Calculated properties

We ran DFT (r2SCAN) on an O atom (bonded to 2 In and 1 Ga at 1.83 to 2.15 Å) in In-Ga-Zn oxide (amorphous, 4:1:1 metal atomic ratio) (pristine, quenched model 4) (remark: such values missed their lab check; a learned potential made the glass) and found that its ¹⁷O quadrupolar coupling constant C_Q is 4.88 MHz and its EFG asymmetry parameter η is 0.38.
When an O atom (bonded to 1 In and 2 Ga; 3.84 Å from the defect) at an O vacancy holding one H (charge +1; as H on metal; the missing O was bonded to 1 In and 3 Zn; nearest metals Zn at 1.9 Å, Zn at 1.9 Å, Zn at 2.3 Å, In at 2.4 Å and Ga at 3.6 Å) in a-InGaZnO$_4$ (cooling rate 270 K/ps) is calculated with LAK on r²SCAN geometries (remark: such values missed their lab check; a learned potential made the glass), the ¹⁷O quadrupolar coupling constant C_Q is 5.18 MHz.
When an O atom (bonded to 3 In; 2.99 Å from the defect) at interstitial H (charge -1; as H on metal; nearest metals Zn at 1.7 Å, In at 1.8 Å, Zn at 2.6 Å, Zn at 3.1 Å and Ga at 3.2 Å) in In-Ga-Zn oxide (amorphous, 5:1:3 metal atomic ratio) is calculated with DFT (r2SCAN) (remark: such values missed their lab check; a learned potential made the glass; usually not the lowest form at this charge), the ¹⁷O quadrupolar coupling constant C_Q is 5.02 MHz and the EFG asymmetry parameter η is 0.73.
We ran DFT (r2SCAN) on an O atom (bonded to 2 In and 1 Ga at 1.87 to 2.07 Å) in In-Ga-Zn oxide (amorphous, 1:3:2 metal atomic ratio) (pristine, quenched model 7) (remark: such values missed their lab check; a learned potential made the glass) and found that its ¹⁷O quadrupolar coupling constant C_Q is 5.26 MHz and its EFG asymmetry parameter η is 0.17.
When an O atom (bonded to 3 In and 1 Ga; 3.94 Å from the defect) at an O vacancy (charge +2; the missing O was bonded to 3 In and 1 Zn; nearest metals Zn at 1.9 Å, In at 1.9 Å, In at 2.6 Å, In at 2.9 Å and In at 3.0 Å) in amorphous In-Ga-Zn oxide (In:Ga:Zn = 3:1:2) is calculated with DFT (r2SCAN) (remark: such values missed their lab check; a learned potential made the glass; the sign means little, as η is near 1), the ¹⁷O quadrupolar coupling constant C_Q is 2.36 MHz and the EFG asymmetry parameter η is 0.93.
When an O atom (bonded to 1 Ga and 3 Zn; 2.88 Å from the defect) at an O vacancy (charge +2; the missing O was bonded to 1 Ga and 3 Zn; nearest metals Ga at 2.5 Å, Zn at 2.6 Å, Zn at 2.7 Å, Zn at 2.8 Å and Ga at 3.6 Å) in a-GaZnO (Ga:Zn = 1:1) is calculated with LAK on r²SCAN geometries (remark: such values missed their lab check; a learned potential made the glass; includes a lasting rearrangement of the glass), the ¹⁷O quadrupolar coupling constant C_Q is -1.44 MHz.
When an O atom (bonded to 4 Zn; 3.93 Å from the defect) at an O vacancy holding two H (charge +2; as one H on metal and a hydroxyl; the missing O was bonded to 2 Ga and 1 Zn; nearest metals Ga at 1.8 Å, Ga at 1.9 Å, Zn at 2.3 Å, Zn at 2.7 Å and Zn at 3.6 Å) in amorphous Ga-Zn oxide (Ga:Zn = 1:2) is calculated with DFT (r2SCAN) (remark: such values missed their lab check; a learned potential made the glass), the ¹⁷O quadrupolar coupling constant C_Q is -1.66 MHz and the EFG asymmetry parameter η is 0.19.
We ran HSE06 on r²SCAN geometries on an O atom (bonded to 3 In and 1 Zn; 2.84 Å from the defect) at an O vacancy (charge +2; the missing O was bonded to 2 In and 1 Zn; nearest metals Zn at 2.0 Å, In at 2.4 Å, In at 2.6 Å, In at 3.1 Å and Zn at 3.1 Å) in In-Ga-Zn oxide (amorphous, 4:2:3 metal atomic ratio) (remark: such values missed their lab check; a learned potential made the glass; the sign means little, as η is near 1) and found that its ¹⁷O quadrupolar coupling constant C_Q is 1.90 MHz.
We ran HSE06 on r²SCAN geometries on an O atom (bonded to 3 In; to 4 In without the defect; 3.80 Å from the defect) at an O vacancy (charge +2; the missing O was bonded to 3 In; nearest metals In at 2.3 Å, In at 2.3 Å, In at 2.5 Å, In at 3.1 Å and In at 3.2 Å) in In-Ga-Zn oxide (amorphous, 10:1:1 metal atomic ratio) (remark: such values missed their lab check; a learned potential made the glass; the sign means little, as η is near 1) and found that its ¹⁷O quadrupolar coupling constant C_Q is 4.58 MHz.
When an O atom (neighbours Ga at 1.84 Å (which has 4 O), In at 2.09 Å (6 O), In at 2.13 Å (5 O); 2.52 Å from the defect) at an O vacancy holding one H (charge +1; as H on metal; the missing O was bonded to 1 In and 2 Ga; nearest metals Ga at 1.7 Å, In at 2.2 Å, Ga at 2.4 Å, Ga at 2.7 Å and Ga at 3.5 Å) in a-InGaO (In:Ga = 3:1) is calculated with HSE06 on r²SCAN geometries (remark: such values missed their lab check; a learned potential made the glass), the ¹⁷O quadrupolar coupling constant C_Q is 5.11 MHz and the EFG asymmetry parameter η is 0.38.
We ran LAK on r²SCAN geometries on an O atom (bonded to 2 In and 1 Ga; 3.23 Å from the defect) at interstitial H (charge +1; as a hydroxyl; nearest metals In at 2.6 Å, In at 2.7 Å, In at 2.7 Å, In at 3.0 Å and Ga at 3.0 Å) in a-InGaO (In:Ga = 1:1) (remark: such values missed their lab check; a learned potential made the glass; includes a lasting rearrangement of the glass) and found that its ¹⁷O quadrupolar coupling constant C_Q is 5.10 MHz.
When an O atom (bonded to 4 Ga; 2.38 Å from the defect) at an O vacancy holding two H (charge +2; as one H on metal and a hydroxyl; the missing O was bonded to 3 Ga; nearest metals Ga at 1.8 Å, Ga at 1.9 Å, Ga at 2.2 Å, Ga at 2.8 Å and Ga at 2.9 Å) in Ga$_2$O$_3$ (amorphous) is calculated with LAK on r²SCAN geometries (remark: such values missed their lab check; a learned potential made the glass), the ¹⁷O quadrupolar coupling constant C_Q is 3.57 MHz.
When an O atom (bonded to 2 In and 2 Zn; 3.04 Å from the defect) at interstitial H (charge +1; as a hydroxyl; nearest metals Zn at 2.4 Å, Zn at 2.6 Å, In at 2.7 Å, In at 2.7 Å and In at 2.8 Å) in amorphous In-Ga-Zn oxide (In:Ga:Zn = 2:2:1) is calculated with DFT (r2SCAN) (remark: such values missed their lab check; a learned potential made the glass), the ¹⁷O quadrupolar coupling constant C_Q is 2.27 MHz and the EFG asymmetry parameter η is 0.21.
When an O atom (bonded to 1 In, 1 Ga and 1 Zn; 3.78 Å from the defect) at interstitial H (charge -1; as a hydroxyl; nearest metals Zn at 2.4 Å, Zn at 2.4 Å, Ga at 3.1 Å, In at 3.4 Å and Ga at 3.4 Å) in In-Ga-Zn oxide (amorphous, 1:1:4 metal atomic ratio) is calculated with DFT (r2SCAN) (remark: such values missed their lab check; a learned potential made the glass; metals trap two of the electrons, and in HSE06 such forms are almost never as stable as charge +1), the ¹⁷O quadrupolar coupling constant C_Q is 5.12 MHz and the EFG asymmetry parameter η is 0.46.
We ran LAK on r²SCAN geometries on an O atom (bonded to 4 Zn; 3.39 Å from the defect) at an O vacancy (charge 0; the missing O was bonded to 1 In and 4 Zn; nearest metals Zn at 1.7 Å, Zn at 1.7 Å, In at 2.3 Å, Zn at 2.3 Å and Zn at 2.4 Å) in amorphous In-Zn oxide (In:Zn = 1:5) (remark: such values missed their lab check; a learned potential made the glass; it may ionize in a larger cell) and found that its ¹⁷O quadrupolar coupling constant C_Q is -2.76 MHz.
We ran LAK on r²SCAN geometries on an O atom (bonded to 2 In, 1 Ga and 1 Zn; 3.09 Å from the defect) at an O vacancy (charge +2; the missing O was bonded to 1 In, 1 Ga and 1 Zn; nearest metals In at 2.8 Å, Zn at 2.9 Å, Ga at 3.1 Å, In at 3.3 Å and Ga at 3.5 Å) in In-Ga-Zn oxide (amorphous, 2:3:1 metal atomic ratio) (remark: such values missed their lab check; a learned potential made the glass; includes a lasting rearrangement of the glass) and found that its ¹⁷O quadrupolar coupling constant C_Q is -1.82 MHz.
We ran HSE06 on r²SCAN geometries on an O atom (neighbours Ga at 1.91 Å (which has 5 O), Ga at 1.98 Å (6 O), In at 2.13 Å (5 O); 2.95 Å from the defect) at an O vacancy holding one H (charge -1; as H on metal; the missing O was bonded to 3 Ga; nearest metals Ga at 1.8 Å, Ga at 2.2 Å, Ga at 2.4 Å, Ga at 2.8 Å and Zn at 3.2 Å) in In-Ga-Zn oxide (amorphous, 1:4:1 metal atomic ratio) (remark: such values missed their lab check; a learned potential made the glass; it may ionize in a larger cell; metals trap two of the electrons, and in HSE06 such forms are almost never as stable as charge +1) and found that its ¹⁷O quadrupolar coupling constant C_Q is 4.76 MHz and its EFG asymmetry parameter η is 0.30.
We ran LAK on r²SCAN geometries on an O atom (bonded to 1 In and 3 Zn; 3.96 Å from the defect) at interstitial H (charge -1; as a hydroxyl; nearest metals Zn at 2.5 Å, In at 2.7 Å, Ga at 2.7 Å, Ga at 2.9 Å and Ga at 3.0 Å) in In-Ga-Zn oxide (amorphous, 2:1:2 metal atomic ratio) (remark: such values missed their lab check; a learned potential made the glass; it may ionize in a larger cell; metals trap two of the electrons, and in HSE06 such forms are almost never as stable as charge +1; includes a lasting rearrangement of the glass) and found that its ¹⁷O quadrupolar coupling constant C_Q is 2.16 MHz.
When an O atom (bonded to 2 Ga and 1 Zn at 1.86 to 1.98 Å) in amorphous In-Ga-Zn oxide (In:Ga:Zn = 1:3:6) (defect-free, quenched sample 4) is calculated with r²SCAN with semicore states (remark: such values missed their lab check; a learned potential made the glass), the ¹⁷O quadrupolar coupling constant C_Q is 5.01 MHz.
We ran DFT (r2SCAN) on an O atom (bonded to 1 In and 3 Ga; 3.04 Å from the defect) at an O vacancy (charge 0; the missing O was bonded to 1 In and 3 Ga; nearest metals In at 1.8 Å, Ga at 1.9 Å, Ga at 2.3 Å, Ga at 2.3 Å and Ga at 3.2 Å) in a-InGaO (In:Ga = 1:2) (remark: such values missed their lab check; a learned potential made the glass) and found that its ¹⁷O quadrupolar coupling constant C_Q is -1.32 MHz and its EFG asymmetry parameter η is 0.60.
We ran DFT (r2SCAN) on an O atom (bonded to 3 In and 1 Zn; 3.86 Å from the defect) at interstitial H (charge -1; as a hydroxyl; nearest metals Zn at 2.4 Å, Zn at 2.6 Å, Zn at 2.7 Å, Zn at 2.7 Å and Zn at 2.9 Å) in a-InZnO (In:Zn = 1:1) (remark: such values missed their lab check; a learned potential made the glass; it may ionize in a larger cell; metals trap two of the electrons, and in HSE06 such forms are almost never as stable as charge +1; includes a lasting rearrangement of the glass) and found that its ¹⁷O quadrupolar coupling constant C_Q is -2.13 MHz and its EFG asymmetry parameter η is 0.45.
We ran LAK on r²SCAN geometries on an O atom (bonded to 2 Ga and 2 Zn; 2.98 Å from the defect) at interstitial H (charge -1; as H on metal; nearest metals Ga at 1.6 Å, Ga at 2.1 Å, Ga at 2.9 Å, Zn at 3.1 Å and Zn at 3.2 Å) in a-GaZnO (Ga:Zn = 2:1) (remark: such values missed their lab check; a learned potential made the glass; usually not the lowest form at this charge; includes a lasting rearrangement of the glass; the sign means little, as η is near 1) and found that its ¹⁷O quadrupolar coupling constant C_Q is 4.16 MHz.
When an O atom (bonded to 1 In and 2 Ga; to 2 In and 2 Ga without the defect; 1.95 Å from the defect) at an O vacancy (charge +2; the missing O was bonded to 1 In and 2 Ga; nearest metals Ga at 2.0 Å, In at 2.1 Å, Ga at 2.3 Å, Zn at 2.7 Å and In at 3.4 Å) in In-Ga-Zn oxide (amorphous, 3:1:1 metal atomic ratio) is calculated with LAK on r²SCAN geometries (remark: such values missed their lab check; a learned potential made the glass), the ¹⁷O quadrupolar coupling constant C_Q is 5.03 MHz.
We ran LAK on r²SCAN geometries on an O atom (bonded to 2 In, 1 Ga and 1 Zn; 2.97 Å from the defect) at an O vacancy holding two H (charge +2; as one H on metal and a hydroxyl; the missing O was bonded to 1 In and 3 Zn; nearest metals Zn at 1.8 Å, In at 2.0 Å, Zn at 2.4 Å, Zn at 2.4 Å and In at 3.6 Å) in In-Ga-Zn oxide (amorphous, 5:1:6 metal atomic ratio) (remark: such values missed their lab check; a learned potential made the glass; includes a lasting rearrangement of the glass) and found that its ¹⁷O quadrupolar coupling constant C_Q is -1.66 MHz.